Crystal  Space group  System  Theory  Remark  Result
H₂* → 2 H* on Si-terminated WSi₂(112) (tetragonal phase) at 9.6 N nm⁻² precoverage  -  1.24 nm² cell  harmonic transition-state theory on r2SCAN+rVV10//rev-vdW-DF2  the same calculation in rev-vdW-DF2 missed its lab check on clean surfaces' barriers; the surface itself rearranges; the layer has a lower arrangement that the search missed; counts from the reactant's rearranged layer; the top may be too high, as its layer is in a higher form than the reactant's; may include a further rebuilding of the surface  log10 of the reverse rate constant in s⁻¹ at 300 °C, per site at unit coverages -20.0
reaction Ir(C2H4)2(Cp)* → Ir(cyclo[CCHCHCHCH])(C2H4)2* + H* on Ir(211) precovered with 5.5 H per nm²  -  1.82 nm² cell  optB88-vdW//rev-vdW-DF2  the same calculation in rev-vdW-DF2 missed its lab check on clean surfaces' barriers; the barrier may be far too high, as the path may not begin at the reactant's lowest pose  transition-state energy referenced to the vapor-phase reactant -1.75 eV; difference in gas-referenced transition-state energy between the covered and clean surfaces (covered − clean) 1.76 eV
F_O-doped rutile-type GeO₂ (P42/mnm) at 3.12% O-site occupancy (2.2×10^21 cm^-3)  -  periodic array of neutral dopants, at the undoped r2SCAN lattice, no spin-orbit coupling  LAK on r2SCAN geometries  the same calculation in HSE06 missed its lab check  computed E_g(doped) − E_g(undoped), taken between host-like band edges -0.094 eV
Nb  Im-3m  Mn migration by the interstitial mechanism  r2SCAN meta-GGA  not checked against measurements; a lower path may be missing; activation energies built on it missed their lab check  migration barrier in all three dimensions 0.14 eV
Ge diffusion along the Σ5 (310)[001] symmetric tilt grain boundary in bcc Mo  -  -  DFT (PBEsol)  the same calculation in r2SCAN missed its lab check  E_a along [001], with any defect formation energy included 2.18 eV; E_a along [13̄0], with any defect formation energy included 2.18 eV; activation energy difference relative to bulk diffusion, along the easiest direction -1.86 eV; activation energy in the easiest direction minus the bulk value, plus the segregation energy -2.40 eV
sapphire (alumina)  -  complex formed by aluminum-site magnesium and hydrogen at an interstitial site (Mg_Al–Hᵢ), net spin 1 μB at charge -1 and 0 μB at charge -2, in a metastable form at charge -1  DD-r2SCAN  one charge is never the lowest (negative U); the pair isn't bound at some charges; such values missed their lab check  Franck–Condon shift d_FC in charge state -1, from the geometry of charge state -2 2.77 eV; Huang-Rhys parameter for charge state -1, from the relaxed geometry of charge state -2 48; ħω_eff, charge state q = -1, along the -1/-2 configuration coordinate 54 meV; Franck–Condon shift d_FC in charge state -2, from the geometry of charge state -1 2.65 eV; Huang-Rhys parameter for charge state -2, from the relaxed geometry of charge state -1 45; ħω_eff, charge state q = -2, along the -1/-2 configuration coordinate 54 meV
amorphous Ga-Zn oxide (Ga:Zn = 1:1)  -  O atom (of a hydroxyl; neighbours Ga at 1.83 Å (which has 4 O), Zn at 2.00 Å (4 O); H at 1.035 Å; 1.04 Å from the defect) at interstitial H (charge +1; as a hydroxyl; nearest metals Ga at 2.3 Å, Zn at 2.3 Å, Ga at 2.4 Å, Ga at 2.6 Å and Zn at 2.8 Å), 1 eV broadening, energy scale calibrated to ZnO's measured peak  r2SCAN with a full core hole  not checked against measurements; a learned potential made the glass  O K-edge absorption intensity at the top of peak 1 of 2 (as a cross section) 0.98 Mb; cross section at the 2nd of 2 maxima in the O K-edge NEXAFS 1.48 Mb
substitutional Sc on the Ni site 0.7 Å below the Ni-terminated δ-Ni₂Si(100) surface  -  axes b < a < c, Sc relaxes off the site  BEEF-vdW on rescaled rev-vdW-DF2 geometries  the same calculation in rev-vdW-DF2 missed its lab check on pure metals; run without spin, though it may be magnetic; reference state: a whole plane shifted sideways, so it may depend on the slab's size  energy of segregation from the corresponding site 3.8 Å deep to this site (negative if favorable) -0.93 eV
O-vacancy defect near the interface of an amorphous ZrO₂ film on amorphous Al₂O₃  -  0.6 Å into the amorphous ZrO2 from interface 1, at a site bonded to 3 Zr  TASK  one site in one model; the glass itself may hold the carrier; not converged with the cell's size; a lower structure may be missing; the same calculation in HSE06 missed its lab check  (+2/+1) charge transition level above the a-ZrO₂ VBM 3.70 eV
near-interfacial V_O defect with one H atom added, a-La₂O₃ on a-SiO₂  -  0.5 Å into the amorphous La2O3 from interface 1  r2SCAN meta-GGA  one site in one model; shallow levels aren't counted; the passivant doesn't stay bonded at the defect; a nearby site is lower; a lower state of another sort isn't counted; includes a wider rearrangement of the stack  lowest-formation-energy charge state with the Fermi level at the valence band edge of amorphous La₂O₃ 3 e; equilibrium charge state at E_F = E_C in a-La₂O₃ -1 e
amorphous In-Zn-O with In:Zn = 1:1  -  Zn atom (bonded to 4 O; 3.85 Å from the defect) at an O vacancy (charge +2; the missing O was bonded to 4 In; nearest metals In at 2.6 Å, In at 2.7 Å, In at 2.7 Å, In at 2.8 Å and Zn at 3.4 Å)  r2SCAN meta-GGA  such values missed their lab check; a learned potential made the glass; includes a lasting rearrangement of the glass  nuclear quadrupole coupling constant C_Q of ⁶⁷Zn 23.8 MHz; quadrupolar asymmetry 0.79
amorphous In-Ga-Zn oxide (In:Ga:Zn = 5:1:6)  -  O atom (bonded to 4 Zn; 3.25 Å from the defect) at an O vacancy with one H 2.6 Å away (charge -1; as H on metal; the missing O was bonded to 2 In and 2 Zn; the metals nearest to the vacant site are In at 1.6 Å, In at 1.9 Å, Zn at 2.6 Å, Zn at 2.7 Å and Zn at 2.9 Å)  HSE06 on r2SCAN geometries  such values missed their lab check; a learned potential made the glass; it may ionize in a larger cell; metals trap two of the electrons, and in HSE06 such forms are almost never as stable as charge +1  nuclear quadrupole coupling constant C_Q of ¹⁷O 2.12 MHz
MgO  Fm-3m  B on O's site  r2SCAN with HSE06 band edges  an unsure finite-size correction  reorganization energy for electron capture by the q = +4 defect 1.73 eV; luminescence band width at room temperature for capture of an electron by the defect with charge +4 0.79 eV
the aqueous cleavage of the Zn-O bond of Zn(OH)(H2O)2-OSn(OH)3 (a cluster model of an oxide of In, Ga, Zn or Sn, such as IGZO or ITO) by H3PO4  -  3 further explicit waters, etchant at 1 mol/L, a path on which the metal first binds the new group  ωB97M-V/SMD//B3LYP-D4  this method missed its lab check; a structure keeps a stray imaginary mode; includes the metal's uptake of water; the metal may hold too few waters; forms with a further bridge, which can be much lower, were left out  ΔG‡(TS1) vs. separated reactants (Zn–O formation, 25 °C) -125.7 kJ mol⁻¹
amorphous Ga-Zn oxide (Ga:Zn = 5:1)  -  O atom (neighbours Ga at 1.78 Å (which has 4 O), Zn at 1.95 Å (5 O), Zn at 1.97 Å (4 O); 3.54 Å from the defect) at an O vacancy (charge 0; the missing O was bonded to 3 Ga and 1 Zn; nearest metals Ga at 1.6 Å, Ga at 1.8 Å, Ga at 2.1 Å, Zn at 2.7 Å and Ga at 3.5 Å)  LAK with a full core hole on r2SCAN geometries  such values missed their lab check; a learned potential made the glass  chemical shift of the O K absorption edge onset vs. the same atom with the defect absent -0.06 eV; O K-edge absorption centroid shift relative to the same atom without the defect 0.02 eV
HfZrO4  Pc  W on Hf's site, polar orthorhombic phase, Hf and Zr in alternate (001) planes, charge 0, spin 1, about C1 symmetry, nucleus: W with 7 O at 2.03 to 2.26 Å, part of the defect and with the most spin  HSE06 hybrid DFT  -  Voronoi spin population of the atom 1.521 electrons; local s-channel spin population (PAW-sphere projection) 0.070 electrons; PAW-sphere p spin population of the atom 0.005 electrons; atomic d spin population ρ_d (PAW sphere) 1.450 electrons; N_f↑ − N_f↓ in the atom's PAW sphere 0.001 electrons